{"compound": "amorphous indium gallium zinc oxide with an atomic ratio of In:Ga:Zn = 4:1:1", "system": "O atom (bonded to 4 In and 1 Zn at 2.08 to 2.53 Å), quenched structure 5, no defects", "method": "LAK on r²SCAN geometries", "remark": "such values missed their lab check; a learned potential made the glass", "¹⁷O quadrupole coupling C_Q (eQV_zz/h) [MHz]": -0.95}
{"compound": "non-crystalline Ga-Zn oxide of metal composition Ga:Zn = 1:5", "system": "O atom (bonded to 1 Ga and 3 Zn; 2.83 Å from the defect) at an O vacancy (charge +2; the missing O was bonded to 2 Ga and 1 Zn; nearest metals Zn at 2.3 Å, Ga at 2.9 Å, Ga at 2.9 Å, Zn at 3.0 Å and Zn at 3.2 Å)", "method": "LAK on r²SCAN geometries", "remark": "such values missed their lab check; a learned potential made the glass; includes a lasting rearrangement of the glass", "¹⁷O quadrupole coupling C_Q (eQV_zz/h) [MHz]": 3.54}
{"compound": "non-crystalline Ga-Zn oxide of metal composition Ga:Zn = 5:1", "system": "O atom (bonded to 2 Ga and 1 Zn; 3.83 Å from the defect) at interstitial H (charge +1; as a hydroxyl; nearest metals Ga at 2.4 Å, Ga at 2.4 Å, Ga at 2.8 Å, Ga at 3.0 Å and Ga at 3.1 Å)", "method": "r2SCAN", "remark": "such values missed their lab check; a learned potential made the glass", "¹⁷O quadrupole coupling C_Q (eQV_zz/h) [MHz]": 5.30, "quadrupole asymmetry parameter η": 0.40}
{"compound": "amorphous In-Ga-Zn oxide (In:Ga:Zn = 10:1:1)", "system": "O atom (bonded to 3 In and 1 Zn; 3.46 Å from the defect) at an O vacancy (charge 0; the missing O was bonded to 4 In; nearest metals In at 1.8 Å, In at 2.0 Å, In at 2.4 Å, In at 2.7 Å and In at 3.9 Å)", "method": "HSE06 on r²SCAN geometries", "remark": "such values missed their lab check; a learned potential made the glass", "¹⁷O quadrupole coupling C_Q (eQV_zz/h) [MHz]": 4.99}
{"compound": "non-crystalline In-Zn oxide of metal composition In:Zn = 2:1", "system": "O atom (bonded to 2 In and 2 Zn; 3.08 Å from the defect) at an O vacancy holding one H (charge -1; as H on metal; the missing O was bonded to 3 In and 1 Zn; nearest metals In at 1.8 Å, In at 2.3 Å, Zn at 2.7 Å, In at 3.7 Å and In at 3.8 Å)", "method": "r2SCAN", "remark": "such values missed their lab check; a learned potential made the glass; it may ionize in a larger cell; metals trap two of the electrons, and in HSE06 such forms are almost never as stable as charge +1", "¹⁷O quadrupole coupling C_Q (eQV_zz/h) [MHz]": 3.67, "quadrupole asymmetry parameter η": 0.32}
{"compound": "amorphous indium gallium zinc oxide with an atomic ratio of In:Ga:Zn = 3:2:1", "system": "O atom (bonded to 3 In and 1 Ga; 2.71 Å from the defect) at an O vacancy with one H 6.8 Å away (charge +1; as H on metal; the missing O was bonded to 2 In, 1 Ga and 1 Zn; the metals nearest to the vacant site are Zn at 1.9 Å, In at 1.9 Å, Ga at 2.3 Å, In at 2.5 Å and In at 3.4 Å)", "method": "r2SCAN", "remark": "such values missed their lab check; a learned potential made the glass; includes a lasting rearrangement of the glass", "¹⁷O quadrupole coupling C_Q (eQV_zz/h) [MHz]": -1.58, "quadrupole asymmetry parameter η": 0.77}
{"compound": "amorphous In-Ga-Zn oxide (In:Ga:Zn = 1:4:1)", "system": "O atom (bonded to 1 In and 2 Ga at 1.84 to 2.09 Å), defect-free, quenched sample 4", "method": "LAK on r²SCAN geometries", "remark": "such values missed their lab check; a learned potential made the glass", "¹⁷O quadrupole coupling C_Q (eQV_zz/h) [MHz]": 4.94}
{"compound": "amorphous indium gallium zinc oxide with an atomic ratio of In:Ga:Zn = 1:1:2", "system": "O atom (bonded to 1 Ga and 2 Zn; to 1 Ga and 3 Zn without the defect; 2.98 Å from the defect) at interstitial H (charge +1; as a hydroxyl; nearest metals Zn at 2.4 Å, Zn at 2.6 Å, Zn at 2.8 Å, Ga at 2.9 Å and In at 3.0 Å)", "method": "LAK on r²SCAN geometries", "remark": "such values missed their lab check; a learned potential made the glass; includes a lasting rearrangement of the glass", "¹⁷O quadrupole coupling C_Q (eQV_zz/h) [MHz]": 5.15}
{"compound": "amorphous indium gallium zinc oxide with an atomic ratio of In:Ga:Zn = 2:1:3", "system": "O atom (bonded to 4 Zn; 2.87 Å from the defect) at an O vacancy holding two H (charge +2; as one H on metal and a hydroxyl; the missing O was bonded to 1 Ga and 3 Zn; nearest metals Zn at 1.9 Å, Zn at 2.0 Å, Zn at 2.3 Å, Ga at 3.1 Å and Zn at 3.4 Å)", "method": "r2SCAN", "remark": "such values missed their lab check; a learned potential made the glass", "¹⁷O quadrupole coupling C_Q (eQV_zz/h) [MHz]": 2.86, "quadrupole asymmetry parameter η": 0.38}
{"compound": "amorphous In-Ga-Zn oxide (In:Ga:Zn = 2:3:1)", "system": "O atom (bonded to 1 In and 2 Ga; 3.97 Å from the defect) at interstitial H (charge +1; as a hydroxyl; nearest metals Ga at 2.5 Å, Zn at 2.6 Å, Zn at 2.8 Å, In at 2.9 Å and In at 2.9 Å)", "method": "r2SCAN", "remark": "such values missed their lab check; a learned potential made the glass", "¹⁷O quadrupole coupling C_Q (eQV_zz/h) [MHz]": 4.98, "quadrupole asymmetry parameter η": 0.38}
{"compound": "Ga2O3 (amorphous)", "system": "O atom (bonded to 3 Ga; 3.03 Å from the defect) at an O vacancy holding one H (charge +1; as H on metal; the missing O was bonded to 3 Ga; nearest metals Ga at 1.9 Å, Ga at 2.0 Å, Ga at 2.4 Å, Ga at 2.8 Å and Ga at 3.6 Å)", "method": "r2SCAN", "remark": "such values missed their lab check; a learned potential made the glass", "¹⁷O quadrupole coupling C_Q (eQV_zz/h) [MHz]": 7.36, "quadrupole asymmetry parameter η": 0.50}
{"compound": "amorphous indium gallium zinc oxide with an atomic ratio of In:Ga:Zn = 1:3:2", "system": "O atom (neighbours Ga at 1.84 Å (which has 3 O), Ga at 1.89 Å (4 O), Zn at 2.01 Å (4 O); 1.87 Å from the defect) at an O vacancy with one H 3.8 Å away (charge -1; as H on metal; the missing O was bonded to 3 Ga; the metals nearest to the vacant site are Ga at 1.4 Å, In at 2.1 Å, Zn at 2.4 Å, Ga at 3.3 Å and Ga at 3.4 Å)", "method": "LAK on r²SCAN geometries", "remark": "such values missed their lab check; a learned potential made the glass; metals trap two of the electrons, and in HSE06 such forms are almost never as stable as charge +1; the sign means little, as η is near 1", "¹⁷O quadrupole coupling C_Q (eQV_zz/h) [MHz]": 3.95, "quadrupole asymmetry parameter η": 0.95}
{"compound": "amorphous In-Ga oxide (In:Ga = 1:5)", "system": "O atom (bonded to 1 In and 2 Ga; 2.87 Å from the defect) at an O vacancy (charge +2; the missing O was bonded to 1 In and 2 Ga; nearest metals Ga at 2.1 Å, In at 2.3 Å, Ga at 3.1 Å, Ga at 3.5 Å and In at 3.6 Å)", "method": "LAK on r²SCAN geometries", "remark": "such values missed their lab check; a learned potential made the glass", "¹⁷O quadrupole coupling C_Q (eQV_zz/h) [MHz]": 4.60}
{"compound": "amorphous indium gallium zinc oxide with an atomic ratio of In:Ga:Zn = 5:1:6", "system": "O atom (bonded to 3 In and 1 Zn at 2.03 to 2.34 Å), quenched structure 5, no defects", "method": "r²SCAN with semicore states", "remark": "such values missed their lab check; a learned potential made the glass", "¹⁷O quadrupole coupling C_Q (eQV_zz/h) [MHz]": -3.30}
{"compound": "amorphous indium gallium zinc oxide with an atomic ratio of In:Ga:Zn = 1:3:6", "system": "O atom (bonded to 1 In and 3 Zn; 3.49 Å from the defect) at an O vacancy (charge +2; the missing O was bonded to 4 Zn; nearest metals Zn at 2.1 Å, Zn at 2.6 Å, Zn at 2.8 Å, Zn at 2.9 Å and Ga at 3.5 Å)", "method": "HSE06 on r²SCAN geometries", "remark": "such values missed their lab check; a learned potential made the glass", "¹⁷O quadrupole coupling C_Q (eQV_zz/h) [MHz]": -2.17}
{"compound": "amorphous In-Ga oxide (In:Ga = 1:2)", "system": "O atom (bonded to 1 In and 2 Ga; to 2 In and 2 Ga without the defect; 2.91 Å from the defect) at an O vacancy holding one H (charge -1; as H on metal; the missing O was bonded to 2 In and 1 Ga; nearest metals Ga at 1.6 Å, In at 2.4 Å, In at 2.5 Å, Ga at 3.2 Å and Ga at 3.4 Å)", "method": "LAK on r²SCAN geometries", "remark": "such values missed their lab check; a learned potential made the glass; metals trap two of the electrons, and in HSE06 such forms are almost never as stable as charge +1; includes a lasting rearrangement of the glass", "¹⁷O quadrupole coupling C_Q (eQV_zz/h) [MHz]": 6.04}
{"compound": "non-crystalline In-Ga oxide of metal composition In:Ga = 1:1", "system": "O atom (bonded to 2 In and 1 Ga; 3.68 Å from the defect) at an O vacancy with one H 3.0 Å away (charge +1; as H on metal; the missing O was bonded to 2 In and 2 Ga; the metals nearest to the vacant site are In at 2.2 Å, Ga at 2.4 Å, Ga at 2.4 Å, In at 2.8 Å and Ga at 3.4 Å)", "method": "HSE06 on r²SCAN geometries", "remark": "such values missed their lab check; a learned potential made the glass", "¹⁷O quadrupole coupling C_Q (eQV_zz/h) [MHz]": 4.83}
{"compound": "amorphous Ga-Zn oxide (Ga:Zn = 2:1)", "system": "O atom (bonded to 2 Ga and 1 Zn at 1.82 to 1.89 Å), defect-free, quenched sample 4", "method": "LAK on r²SCAN geometries", "remark": "such values missed their lab check; a learned potential made the glass", "¹⁷O quadrupole coupling C_Q (eQV_zz/h) [MHz]": 5.31}
{"compound": "amorphous indium gallium zinc oxide with an atomic ratio of In:Ga:Zn = 1:2:1", "system": "O atom (of a hydroxyl; neighbours Ga at 1.89 Å (which has 4 O), In at 2.23 Å (6 O); H at 0.975 Å; 0.98 Å from the defect) at interstitial H (charge +1; as a hydroxyl; nearest metals Ga at 2.5 Å, In at 2.7 Å, In at 3.0 Å, Zn at 3.0 Å and Ga at 3.1 Å)", "method": "LAK on r²SCAN geometries", "remark": "such values missed their lab check; a learned potential made the glass; the sign means little, as η is near 1", "¹⁷O quadrupole coupling C_Q (eQV_zz/h) [MHz]": -6.13, "quadrupole asymmetry parameter η": 0.88}
{"compound": "non-crystalline In-Zn oxide of metal composition In:Zn = 1:5", "system": "O atom (of a hydroxyl; neighbours Zn at 1.93 Å (which has 4 O), Zn at 1.97 Å (4 O); H at 0.982 Å; 0.98 Å from the defect) at interstitial H (charge +1; as a hydroxyl; nearest metals Zn at 2.4 Å, Zn at 2.6 Å, Zn at 2.6 Å, Zn at 2.8 Å and Zn at 2.9 Å)", "method": "r2SCAN", "remark": "such values missed their lab check; a learned potential made the glass; includes a lasting rearrangement of the glass; the sign means little, as η is near 1", "¹⁷O quadrupole coupling C_Q (eQV_zz/h) [MHz]": 5.73, "quadrupole asymmetry parameter η": 0.89}
{"compound": "amorphous In-Zn oxide (In:Zn = 1:2)", "system": "O atom (bonded to 1 In and 3 Zn; 2.05 Å from the defect) at an O vacancy (charge +2; the missing O was bonded to 5 Zn; nearest metals Zn at 2.0 Å, Zn at 2.1 Å, Zn at 2.1 Å, Zn at 2.5 Å and Zn at 2.5 Å)", "method": "r2SCAN", "remark": "such values missed their lab check; a learned potential made the glass; includes a lasting rearrangement of the glass", "¹⁷O quadrupole coupling C_Q (eQV_zz/h) [MHz]": -2.97, "quadrupole asymmetry parameter η": 0.58}
{"compound": "non-crystalline Ga-Zn oxide of metal composition Ga:Zn = 1:2", "system": "O atom (bonded to 1 Ga and 2 Zn; 2.63 Å from the defect) at an O vacancy (charge 0; the missing O was bonded to 3 Ga and 1 Zn; nearest metals Ga at 1.6 Å, Ga at 1.7 Å, Ga at 2.1 Å, Zn at 2.4 Å and Ga at 3.1 Å)", "method": "LAK on r²SCAN geometries", "remark": "such values missed their lab check; a learned potential made the glass", "¹⁷O quadrupole coupling C_Q (eQV_zz/h) [MHz]": 4.20}
{"compound": "amorphous InGaZnO4 (cooled at 3 K/ps)", "system": "O atom (bonded to 3 In and 1 Ga; 3.10 Å from the defect) at interstitial H (charge +1; as a hydroxyl; nearest metals In at 2.6 Å, In at 2.6 Å, In at 2.6 Å, Zn at 2.7 Å and Zn at 3.0 Å)", "method": "r2SCAN", "remark": "such values missed their lab check; a learned potential made the glass", "¹⁷O quadrupole coupling C_Q (eQV_zz/h) [MHz]": 2.80, "quadrupole asymmetry parameter η": 0.37}
{"compound": "amorphous indium gallium zinc oxide with an atomic ratio of In:Ga:Zn = 3:1:1", "system": "O atom (bonded to 3 In and 1 Ga; 3.28 Å from the defect) at interstitial H (charge -1; as a hydroxyl; nearest metals Ga at 2.5 Å, In at 2.7 Å, Ga at 2.7 Å, In at 2.9 Å and Ga at 3.1 Å)", "method": "r2SCAN", "remark": "such values missed their lab check; a learned potential made the glass; it may ionize in a larger cell; metals trap two of the electrons, and in HSE06 such forms are almost never as stable as charge +1; includes a lasting rearrangement of the glass", "¹⁷O quadrupole coupling C_Q (eQV_zz/h) [MHz]": 1.57, "quadrupole asymmetry parameter η": 0.48}